Calculated properties

## Ga$_2$Fe$_6$B (P$\bar{6}$2m)
PBEsol+DMFT at 600 K with a fixed double counting, paramagnetic results
DMFT-calculated electronic gap of the paramagnet: 0.0 eV
maximum DMFT instantaneous local moment √⟨m_z²⟩: 2.35 μB
largest screened local moment along one axis from paramagnetic DMFT: 1.85 μB

## NiV$_3$ (Pm$\bar{3}$n)
PBEsol+DMFT at 600 K with a fixed double counting, paramagnetic results
DMFT-calculated electronic gap of the paramagnet: 0.0 eV
mass renormalisation factor within DMFT: 1.34
linear specific-heat coefficient γ (DMFT, per f.u.): 17.8 mJ/(mol K²)
maximum DMFT instantaneous local moment √⟨m_z²⟩: 1.89 μB
largest screened local moment along one axis from paramagnetic DMFT: 0.29 μB
expt.: band gap = 0 eV (A15, a metal, no gap)

## O'3-NaNiO2 (C2/m), u: 13.0, double counting: following, bands: pbesol, kelvin: 600
PBEsol+DMFT at 600 K with U = 13 eV, paramagnetic results
DMFT-calculated electronic gap of the paramagnet: 0.0 eV
largest screened local moment along one axis from paramagnetic DMFT: 1.05 μB
maximum DMFT instantaneous local moment √⟨m_z²⟩: 1.40 μB

## AlNi$_4$Ge$_3$ (R3), u: 5.9, double counting: fixed, bands: pbesol, kelvin: 600
PBEsol+DMFT at 600 K with U = 5.9 eV and a fixed double counting, paramagnetic results
DMFT-calculated electronic gap of the paramagnet: 0.0 eV
mass renormalisation factor within DMFT: 1.09
linear specific-heat coefficient γ (DMFT, per f.u.): 9.7 mJ/(mol K²)
largest screened local moment along one axis from paramagnetic DMFT: 0.03 μB
maximum DMFT instantaneous local moment √⟨m_z²⟩: 0.97 μB

## Cu$_3$Ni$_2$La$_3$ (P$\bar{6}$2m), double counting: fixed, bands: r2scan, kelvin: 600
r2SCAN+DMFT at 600 K with a fixed double counting, paramagnetic results
DMFT-calculated electronic gap of the paramagnet: 0.0 eV
mass renormalisation factor within DMFT: 1.05
largest screened local moment along one axis from paramagnetic DMFT: 0.03 μB
maximum DMFT instantaneous local moment √⟨m_z²⟩: 0.95 μB

## Ga$_2$Mn (P4/mmm)
r2SCAN+DMFT at 600 K with a fixed double counting, paramagnetic results
DMFT-calculated electronic gap of the paramagnet: 0.0 eV
maximum DMFT instantaneous local moment √⟨m_z²⟩: 2.99 μB
largest screened local moment along one axis from paramagnetic DMFT: 2.53 μB

## NbAgCs$_2$Te$_4$ (Fddd), u: 4.2, double counting: fixed, bands: pbesol, kelvin: 600
PBEsol+DMFT at 600 K with U = 4.2 eV and a fixed double counting, paramagnetic results
DMFT-calculated electronic gap of the paramagnet: 1.3 eV
largest screened local moment along one axis from paramagnetic DMFT: 0.02 μB
maximum DMFT instantaneous local moment √⟨m_z²⟩: 1.728 μB

## Ti3MoAl2 (P-3m1)
PBEsol+DMFT at 600 K with a fixed double counting, paramagnetic results
DMFT-calculated electronic gap of the paramagnet: 0.0 eV
mass renormalisation factor within DMFT: 1.20
linear specific-heat coefficient γ (DMFT, per f.u.): 6.6 mJ/(mol K²)
maximum DMFT instantaneous local moment √⟨m_z²⟩: 1.68 μB
largest screened local moment along one axis from paramagnetic DMFT: 0.16 μB